tetragonal Hf2FeNiBi2 (space group I-42d); DFT (r2SCAN); vibrational free energy (50 K) 27 meV/atom; vibrational free energy (100 K) 23 meV/atom; vibrational free energy (200 K) 2 meV/atom; vibrational free energy (298 K) -30 meV/atom; vibrational free energy (600 K) -172 meV/atom; vibrational free energy (1000 K) -420 meV/atom
SrFeF4 (space group I4/mcm); r²SCAN+U; vibrational free energy (50 K) 42 meV/atom; vibrational free energy (100 K) 39 meV/atom; vibrational free energy (200 K) 23 meV/atom; vibrational free energy (298 K) -1 meV/atom; vibrational free energy (600 K) -119 meV/atom; vibrational free energy (1000 K) -333 meV/atom
orthorhombic Cs2BeSe2 (space group Cmmm); r²SCAN+rVV10; vibrational free energy (50 K) 27 meV/atom; vibrational free energy (100 K) 17 meV/atom; vibrational free energy (200 K) -17 meV/atom; vibrational free energy (298 K) -61 meV/atom; vibrational free energy (600 K) -240 meV/atom; vibrational free energy (1000 K) -534 meV/atom
SbPoCl (space group P63mc); r²SCAN+rVV10; vibrational free energy (50 K) 16 meV/atom; vibrational free energy (100 K) 7 meV/atom; vibrational free energy (200 K) -25 meV/atom; vibrational free energy (298 K) -69 meV/atom; vibrational free energy (600 K) -249 meV/atom; vibrational free energy (1000 K) -548 meV/atom